Simulation summary

We ran HSE on Cs2CuP in Cmcm and found that its theoretical smallest valence-to-conduction band separation at the same k-point is 1.80 eV and its theoretical SOC-corrected band gap is 1.58 eV.